formula; case; functional; remark; result
hydrogen-passivated silicon (001) 2×1 surface at −1.5% strain parallel to the surface; "reaction BH3(g) + H* → BH2* + H2(g) (exchange with a surface group; the two bonds swap partners) at a surface Si atom, in-plane supercell area 2.29 nm²"; ωB97M-V//r2SCAN+rVV10; not checked against measurements; "E_ads of the unreacted molecule (negative = bound) -0.68 eV; net reaction energy including product desorption, from separated reactants to separated products 0.12 eV; ΔE_rxn from the separated reactants to the adsorbed products, prior to desorption 0.09 eV; desorption energy E_des (gaseous product) 0.03 eV"
hydroxylated α-cristobalite SiO2(101) with 4.9 single silanols per nm²; etch step (*O)3Si(OH) + HF(g) → (*O)3SiF + H2O(g) (HF replacing OH, with a neighbouring group of the surface as the proton's relay), 1.63 nm² slab cell; RPBE//r2SCAN+rVV10; not checked against measurements; "adsorption energy E_ads prior to reaction, with negative values for exothermic adsorption -0.40 eV; reaction energy ΔE = E(separated products) − E(separated reactants) -0.38 eV; ΔE (separated reactants → separated products, best site) -0.43 eV; ΔE_rxn (separated reactants → adsorbed products, before desorption) -0.36 eV; desorption energy of the product molecule -0.02 eV"
H/Si(001)-(2×1), H-covered everywhere but the reaction site; reaction SiH3CH3(g) → SiH3* + CH3* (dissociative adsorption) at the two atoms of one dimer (bare Ge and bare Ge), in-plane supercell area 2.36 nm²; ωB97M-V//r2SCAN+rVV10 with a CCSD(T) cluster correction; not checked against measurements; "E_ads of the unreacted molecule (negative = bound) -0.50 eV; reaction energy from separated reactants to product -1.86 eV"